Computed values

Q: What does WC give for TiWAl6 (C2/m) (+0.5% uniaxial strain along [100])?
A: The density of states within about 0.2 eV of the Fermi energy is 0.237 states/eV per atom.